DFT results

Within r2SCAN+U, Sr₃Fe₃SbSi₂O₁₄ [P321] is found to have a phonon contribution to the Helmholtz free energy (T = 50 K) of 72 meV per atom, a phonon contribution to the Helmholtz free energy (T = 100 K) of 70 meV per atom, a phonon contribution to the Helmholtz free energy (T = 200 K) of 60 meV per atom, a phonon contribution to the Helmholtz free energy (T = 298 K) of 42 meV per atom, a phonon contribution to the Helmholtz free energy (T = 600 K) of -46 meV per atom and a phonon contribution to the Helmholtz free energy (T = 1000 K) of -218 meV per atom.

Within r2SCAN+rVV10, GaGeS [R3̄m] is found to have a phonon contribution to the Helmholtz free energy (T = 50 K) of 38 meV per atom, a phonon contribution to the Helmholtz free energy (T = 100 K) of 34 meV per atom, a phonon contribution to the Helmholtz free energy (T = 200 K) of 17 meV per atom, a phonon contribution to the Helmholtz free energy (T = 298 K) of -9 meV per atom, a phonon contribution to the Helmholtz free energy (T = 600 K) of -133 meV per atom and a phonon contribution to the Helmholtz free energy (T = 1000 K) of -356 meV per atom.

germanium monoarsenide (GeAs) [R3m] was studied in r2SCAN+rVV10, where its phonon contribution to the Helmholtz free energy (T = 50 K) equals 32 meV per atom, its phonon contribution to the Helmholtz free energy (T = 100 K) equals 28 meV per atom, its phonon contribution to the Helmholtz free energy (T = 200 K) equals 8 meV per atom, its phonon contribution to the Helmholtz free energy (T = 298 K) equals -22 meV per atom, its phonon contribution to the Helmholtz free energy (T = 600 K) equals -158 meV per atom and its phonon contribution to the Helmholtz free energy (T = 1000 K) equals -396 meV per atom.

Within r²SCAN, Gd2SiO5 [P21/c] is found to have a phonon contribution to the Helmholtz free energy (T = 50 K) of 73 meV per atom, a phonon contribution to the Helmholtz free energy (T = 100 K) of 71 meV per atom, a phonon contribution to the Helmholtz free energy (T = 200 K) of 61 meV per atom, a phonon contribution to the Helmholtz free energy (T = 298 K) of 44 meV per atom, a phonon contribution to the Helmholtz free energy (T = 600 K) of -44 meV per atom and a phonon contribution to the Helmholtz free energy (T = 1000 K) of -213 meV per atom.

Within r²SCAN, Ca2Bi2O2S3 [C2/m] is found to have a phonon contribution to the Helmholtz free energy (T = 50 K) of 38 meV per atom, a phonon contribution to the Helmholtz free energy (T = 100 K) of 34 meV per atom, a phonon contribution to the Helmholtz free energy (T = 200 K) of 16 meV per atom, a phonon contribution to the Helmholtz free energy (T = 298 K) of -12 meV per atom, a phonon contribution to the Helmholtz free energy (T = 600 K) of -138 meV per atom and a phonon contribution to the Helmholtz free energy (T = 1000 K) of -364 meV per atom.

Within r2SCAN+rVV10, BiSb₃Te₆ [R3̄m] is found to have a phonon contribution to the Helmholtz free energy (T = 50 K) of 14 meV per atom, a phonon contribution to the Helmholtz free energy (T = 100 K) of 5 meV per atom, a phonon contribution to the Helmholtz free energy (T = 200 K) of -29 meV per atom, a phonon contribution to the Helmholtz free energy (T = 298 K) of -74 meV per atom, a phonon contribution to the Helmholtz free energy (T = 600 K) of -259 meV per atom and a phonon contribution to the Helmholtz free energy (T = 1000 K) of -564 meV per atom.

barium pyroborate (Ba₂B₂O₅) [P2₁/c] was studied in r²SCAN, where its phonon contribution to the Helmholtz free energy (T = 50 K) equals 87 meV per atom, its phonon contribution to the Helmholtz free energy (T = 100 K) equals 84 meV per atom, its phonon contribution to the Helmholtz free energy (T = 200 K) equals 72 meV per atom, its phonon contribution to the Helmholtz free energy (T = 298 K) equals 53 meV per atom, its phonon contribution to the Helmholtz free energy (T = 600 K) equals -39 meV per atom and its phonon contribution to the Helmholtz free energy (T = 1000 K) equals -211 meV per atom.

Within r2SCAN+U+rVV10, CoMn5O12 [C2/m] is found to have a phonon contribution to the Helmholtz free energy (T = 50 K) of 83 meV per atom, a phonon contribution to the Helmholtz free energy (T = 100 K) of 83 meV per atom, a phonon contribution to the Helmholtz free energy (T = 200 K) of 78 meV per atom, a phonon contribution to the Helmholtz free energy (T = 298 K) of 67 meV per atom, a phonon contribution to the Helmholtz free energy (T = 600 K) of 3 meV per atom and a phonon contribution to the Helmholtz free energy (T = 1000 K) of -136 meV per atom.